We ran DFT-PBEsol on zircon-type thulium orthovanadate(100) surface (7.1 Å film) and found that its net spin moment is 0.33 μ_B/atom.
When LaPtRhGe2(100) surface [P4/nmm, no. 129] (8.5 Å film) is calculated with DFT (LDA), the N(E) within ~0.2 eV of E_F is 0.660 states/eV per atom.
When In5GeSe2S2 [C2/m, no. 12] is calculated with DFT-r2SCAN, the N(E) within ~0.4 eV of E_F is 0.248 states/eV per atom.
When a neutral Na vacancy (site 2 of 3) in Na3VBr6 [C2, no. 5] (30-atom cell, from the pure elements) is calculated with DFT-PBEsol, the formation energy E_f is 2.82 eV.
We ran DFT-r2SCAN on Mg4RhNi(110) surface [P4/mmm, no. 123] (11.0 Å film) and found that its surface formation energy is 1.31 J m⁻².
We ran DFT-HSE06 on the (110) surface of Y2AuP2O [C2/m] (11.5 Å film) and found that its calculated direct band gap is 0.910 eV.
We ran DFT-HSE06 on MgZn2Al3Sb3Te3 [Cm, no. 8] and found that its V/N is 29.9 Å³/atom.
When ordered Si0.75Ge0.25O2 [P2_12_12, no. 18] is calculated with PET-OMat-S (machine-learned potential), the V/N is 15.3 Å³/atom.
When the (100) surface of FrAsSe3 [P21] (19.8 Å film) is calculated with DFT-HSE06, the calculated electronic band gap is 1.48 eV.
When Ta2Al(001) surface [I4_1/amd, no. 141] (12.9 Å film) is calculated with DFT-PBEsol, the WF is 4.60 eV.
We ran WC on a neutral Ta vacancy in Ta2W2MoRu5 [P2/m] (30-atom cell, from the pure elements) (remark: doubtful: it includes the strain energy of another functional's geometry) and found that its formation energy E_f is 1.97 eV.
When Zn replacing Al in Mo3Co3Al2 [R32, no. 155] (1 in 8) is calculated with BEEF-vdW (remark: doubtful: it includes the strain energy of another functional's geometry), the substitutional energy is 0.82 eV.